interstitial C near the SiO₂ interfaces with the +c and −c polar faces of 4H-SiC (interface model 3), 3.6 Å into the 4H-SiC from interface 2, the C face, (000-1), of 4H-SiC against SiO2, bonded to 1 C + 3 Si at charge +2, bonded to 1 C + 3 Si at charge -2; r2SCAN (remark: one site in one model; includes a wider rearrangement of the stack; its depth differs with its charge; the same calculation in HSE06 missed its lab check); effective correlation energy U (charge 0): 0.03 eV